Simulation summary

## F48GeHfMg7Sn7 in R3, gap: HSE06, wavelength: 589, thickness: 500
r2SCAN with independent particles and HSE06's gap, at long wavelengths results
independent-particle refractive index in the long-wavelength limit: 1.45
zero-frequency birefringence at the independent-particle level: 0.002

## Ba2CaB2N4 in R-3m, gap: HSE06, wavelength: 589, thickness: 500
r2SCAN with independent particles and HSE06's gap, at long wavelengths results
independent-particle refractive index in the long-wavelength limit: 2.05
zero-frequency birefringence at the independent-particle level: 0.039

## Ga8O27STi8 in P1, gap: HSE06, wavelength: 589, thickness: 500
r2SCAN with independent particles and HSE06's gap, at long wavelengths results
independent-particle refractive index in the long-wavelength limit: 1.98
zero-frequency birefringence at the independent-particle level: 0.129